r²SCAN gives Nb5Ru6Ga (C2/m) an interband ε2 (3 eV) of 29 and an interband ε2 (5 eV) of 14.